{"formula": "SnRu2La2Si", "sg": "P4mm, no. 99", "xc": "r2SCAN+SOC", "volume [Å³/atom]": 23}
{"formula": "Ti2ZrHfS8", "sg": "P2/m, no. 10", "xc": "r2SCAN+D3(BJ)", "onset of strong absorption (10 per μm) [eV]": 1.397, "reflectance at 589 nm [%]": 43.06, "refractive index at 589 nm": 3.881, "extinction coefficient at 589 nm": 1.854, "refractive index at 193 nm": 1.819, "extinction coefficient at 193 nm": 1.630}
{"formula": "VTiO3", "sg": "R3c, no. 161", "case": "neutral titanium vacancy, 40 atoms per supercell", "xc": "GAM", "net spin moment of the cell [μB]": 1.995, "largest spin moment on one atom [μB]": 2.110}
{"formula": "Rb4K4Ag4AsP3", "sg": "Cm", "xc": "CAM-B3LYP", "remark": "doubtful: it includes the strain energy of another functional's geometry", "energy of mixing from RbKAgP and RbKAgAs in the P21/m structure [meV/atom]": 0.529}
{"formula": "NpH2", "sg": "Fm-3m", "xc": "DFT-PBEsol", "remark": "not the ground state", "lattice constant a [Å]": 5.141, "experiment": "a = 5.348 Å (cubic, 300 K)"}
{"formula": "magnesium carbodiimide(010) surface", "sg": "Pnma, no. 62", "case": "t_film = 4.9 Å", "xc": "HISS", "electron affinity [eV]": 1.5}
{"formula": "Hf2STe3", "sg": "Pm", "case": "Sb substituting for Te (site 2 of 3), 1 in 12", "xc": "BEEF-vdW", "density of states within about 0.4 eV of the Fermi level [states/eV per atom]": 0.270}
{"formula": "TeSe(100) surface", "sg": "P212121, no. 19", "case": "t_film = 9.5 Å", "xc": "DFT-PBEsol", "ionization potential [eV]": 4.9}
{"formula": "Sc4CoZnGa2", "sg": "R-3m", "case": "neutral Co-on-Zn antisite, 32-atom cell", "xc": "DFT-r2SCAN", "density of states within about 0.4 eV of the Fermi level [states/eV per atom]": 0.436, "spin polarisation near the Fermi level [%]": -0.48, "net spin moment of the cell [μB]": 4.14, "largest spin moment on one atom [μB]": 1.707}
{"formula": "MnBa2Te3", "sg": "Pnma, no. 62", "xc": "DFT-HSE06", "remark": "not the ground state", "computed widest gap near the Fermi level [eV]": 1.857, "computed gap between filled and empty levels [eV]": 1.857, "largest spin moment on one atom [μB]": 4.594}
{"formula": "Sr2FeO3Br", "sg": "P4/nmm", "case": "sheet, 1 layer", "xc": "BEEF-vdW", "magnetic moment [μB/atom]": 0.6}
{"formula": "SnLa3Sb2(100) surface", "sg": "Immm, no. 71", "case": "t_film = 9.0 Å", "xc": "DFT-r2SCAN", "surface energy [J/m2]": 0.9}
{"formula": "AlZnCuPd(110) surface", "sg": "F-43m, no. 216", "case": "t_film = 8.4 Å", "xc": "BEEF-vdW", "density of states within about 0.2 eV of the Fermi level [states/eV per atom]": 0.347}
{"formula": "ZnMg2O3", "sg": "P42/mmc, no. 131", "case": "mercury atom occupying a zinc lattice site, 1 in every 8 substituted", "xc": "DFT-r2SCAN", "lattice constant a [Å]": 5.585, "lattice constant c [Å]": 5.652, "mean distance from the doped site to its 4 nearest neighbours [Å]": 2.230, "change in volume per atom [%]": 1.647}
{"formula": "MoPAs", "sg": "Cmc21", "case": "(010) surface, 11.5 Å film", "xc": "DFT (LDA)", "remark": "doubtful: it includes the strain energy of another functional's geometry", "surface energy [J/m2]": 1.4}
{"formula": "bismuth tetratitanate", "sg": "C2/m, no. 12", "case": "cadmium atom occupying a bismuth lattice site, 1 in every 6 substituted", "xc": "DFT-r2SCAN", "lattice constant a [Å]": 14.76, "lattice constant b [Å]": 3.757, "lattice constant c [Å]": 10.15, "mean distance from the doped site to its 5 nearest neighbours [Å]": 2.345, "change in volume per atom [%]": 0.112}